Computed values

[LDA] Sr2ZnTe2F2 in P-4m2: lowest optical phonon at the zone centre (negative if imaginary) = 67.09 cm⁻¹